First-principles data

Formula, Symmetry, System, Functional, Remark, Result, measured
Li2Be2GeS, P4mm, "Vac_Ge^0 center, 24-atom simulation cell", DFT-PBE, -, average nearest-neighbor outward relaxation at the defect site -0.178 Å; maximum host-atom displacement 0.187 Å, -
SrZn2Sb2, P-3m1, "neutral Sr vacancy, 30-atom cell", DFT-PBEsol, -, average nearest-neighbor outward relaxation at the defect site -0.108 Å; maximum host-atom displacement 0.110 Å, -
RuVO4(100), Cmmm, 6.5 Å thick film, DFT-PBE, -, WF 5.3 eV, -
TaMoCuAl5, P4/mmm, -, DFT-PBEsol, -, lattice parameter a 3.781 Å; lattice constant c 8.347 Å, -
PtPdSi2, Pmc21, "(010) surface, 18.2 Å film", DFT-PBE, -, specific surface energy 1.9 J/m2, -
MgZn5O6, R3, "Vac_Zn^0 center (site 2 of 3), pure-element reservoirs, 24-atom supercell", MACE-MPA-0 (machine-learned potential), -, ΔEf 4.8 eV, -
Al8C4S3O, R3m, -, MACE-MPA-0 (machine-learned potential), -, Debye temperature derived from elastic moduli 585.8 K, -
Ni2GeSi, P21/m, -, DFT-PBE, -, average bond length from Ni to its 10 closest atoms 2.543 Å, -
Cd2Zn3S3Te2, R3m, "Vac_S^0 center (site 2 of 3), pure-element reservoirs, 30-atom supercell", DFT-r2SCAN, -, ΔEf 3.4 eV, -
CoRuAl2(110), P4/mmm, 8.2 Å thick film, DFT-PBEsol, -, D(E) averaged from about 0.2 eV below to about 0.2 eV above EF 0.951 states/eV per atom, -
NbPtSSe3, P3m1, "Se_S^0 center, 24-atom simulation cell", PBE+D3(BJ), -, D(E) averaged from about 0.4 eV below to about 0.4 eV above EF 0.445 states/eV per atom, -
Ag2CuSn(010), P21/m, 6.9 Å thick film, PET-OMAD-S (machine-learned potential), -, specific surface energy 0.9 J/m2, -
Sr2HfSnO6(100), I4/m, 8.5 Å thick film, DFT-PBE, -, conduction band minimum below the vacuum level 3.6 eV, -
WMoSe4, P-6m2, "In_W center, 1/4 substitution", PET-OMat-S (machine-learned potential), doubtful: it includes the strain energy of another functional's geometry, ΔE_sub 3.7 eV, -
AgCl, P63mc, -, DFT-PBE, doubtful: it includes the strain energy of another functional's geometry, formation energy per atom -0.5 eV per atom, AgCl (Fm-3m): formation enthalpy = -127.07 kJ/mol (298.15 K)
TiVSi4, P21/m, "(010) surface, 5.3 Å film", PET-OMat-S (machine-learned potential), -, specific surface energy 1.7 J/m2, -
ThPdSn, F-43m, "(110) surface, 7.1 Å film", PET-OMat-S (machine-learned potential), -, specific surface energy 1.2 J/m2, -
HfTiN, Cmmm, -, DFT-PBEsol, -, D(E) averaged from about 0.4 eV below to about 0.4 eV above EF 0.491 states/eV per atom, -
BiSbS3, P21/m, -, r²SCAN+D3(BJ)-ATM, -, computed direct band gap 1.019 eV, -
Bi2Sb2SeTe5, -, "Vac_Bi^0 center in a sheet, 20-atom simulation cell", DFT (LDA), doubtful, WF 5.5 eV, -
Cs2MgZnF6, Fm-3m, -, DFT-PBEsol, doubtful, orientationally averaged effective hole mass (harmonic average) 2.506 mₑ, -
Mg4SiGe, P4/mmm, "Vac_Ge^0 center, pure-element reservoirs, 24-atom supercell", DFT-PBE, -, ΔEf 2.3 eV, -
Ni2AgSn(110), Fm-3m, 8.6 Å thick film, DFT-PBEsol, -, specific surface energy 1.3 J/m2, -
YTiGe, P4/nmm, "neutral H interstitial, 24-atom cell", DFT-PBE, -, D(E) averaged from about 0.4 eV below to about 0.4 eV above EF 0.980 states/eV per atom, -